First-principles data

* monoclinic Na2MgZrTe4 in P2/m: DFT-PBEsol (remark: without LO-TO splitting) highest Γ-point phonon frequency 228 cm^-1
* triclinic WHfTiO6 in P1: PET-OMat-S (machine-learned potential) transverse acoustic velocity v_T in polycrystalline form 1.715 km/s, Debye temperature derived from elastic moduli 208.4 K
* NbVRuC in P-6m2: DFT-r2SCAN ΔH_f -0.4 eV per atom
* hexagonal Cu3In2Ge in P6/mmm, on the lattice of Ni3In2Ge: DFT-r2SCAN calculated band gap E_g 0.0 eV
* tetragonal ordered AgBr0.2I0.8 in I4/mmm: PBEsol+D3(BJ) ΔH_f -0.5 eV per atom
* CsLiCdTe2 in I-4m2: DFT (LDA) (remark: doubtful: it includes the strain energy of another functional's geometry) ΔH_f -0.9 eV per atom
* trigonal Sc3InAl2N6 in P3m1: DFT-PBEsol softest optical mode frequency at q = 0 (negative if unstable) 92.50 cm^-1, average electronic part of the relative permittivity 9.111, isotropic average of the lattice thermal conductivity tensor at room temperature 8.921 W/m·K, phonon thermal conductivity perpendicular to the c-axis at room temperature 10.01 W/m·K, average κ_L at room temperature (isotopically pure) 8.928 W/m·K, orientationally averaged refractive index in the long-wavelength limit 3.018
* tetragonal HfPdCuGe2 in I-4m2: DFT-PBEsol ΔH_f -0.4 eV per atom
* trigonal SrHfAs2O8 in P-3m1: DFT-PBEsol bulk modulus B_0 72 GPa
* rhombohedral Lu2AgC in R-3m: mBEEF N(E) within ~0.2 eV of E_F 0.735 states/eV per atom, average band velocity magnitude at E_F 3.747 10⁵ m/s
* La2W4Pb3SiC2 in I4mm: DFT (LDA) N(E) within ~0.4 eV of E_F 0.603 states/eV per atom
* monoclinic Pd2Cl3F5 in Cm: PET-MAD-S 1.6 (machine-learned potential) transverse acoustic velocity v_T in polycrystalline form 2.143 km/s, Debye temperature derived from elastic moduli 282.1 K
* tetragonal TiHfNiAu in P4mm: DFT-PBEsol Debye temperature derived from elastic moduli 310.0 K
* tetragonal Au3AgCu2 in P4/mmm: r2SCAN+rVV10 ΔH_f -0.1 eV per atom
* tetragonal HfMoSn in I4/mmm: DFT-HSE06 (remark: without LO-TO splitting) highest Γ-point phonon frequency 241 cm^-1
* monoclinic Mg2Cd3SeS4 in Cm: PET-OMat-S (machine-learned potential) ΔH_f -0.9 eV per atom